ωB97M(2) with measured sublimation enthalpies gives the reaction RhCp(CO)2(g) + 25/4 O2(g) → Rh(s) + 5 CO2(g) + 2 CO(g) + 5/2 H2O(g) (remark: the same calculation in ωB97M-V missed its lab check) an enthalpy of reaction at 298 K of -26.57 eV.

ωB97M-V with measured sublimation enthalpies gives the reaction W((CH3)3CN)2(N(CH3)2)2(g) + CH3OH(g) → W(s) + HN(CH3)2(g) + CH3NCH2(g) + 2 CH3CN(g) + CO(g) + 4 CH4(g) (remark: this method missed its lab check) an enthalpy of reaction at 298 K of 1.50 eV.

ωB97M-V with measured sublimation enthalpies predicts that the reaction Ir(hfac)(CO)2(g) + 5 HCOOH(g) → Ir(s) + 2 CO2(g) + 10 CO(g) + 5/2 H2(g) + 6 HF(g) (hfac: hexafluoroacetylacetonate) (remark: this method missed its lab check) has an enthalpy of reaction at 298 K of 3.23 eV.

CCSD(T) with measured sublimation enthalpies and rev-vdW-DF2's formation energy of the solid predicts that the reaction 5 MoCl4(g) + 29/3 SiH3CH3(g) → Mo5Si3(s) + 20/3 SiHCl3(g) + 67/6 H2(g) + 29/3 CH3(g) has an enthalpy of reaction at 298 K of -2.91 eV.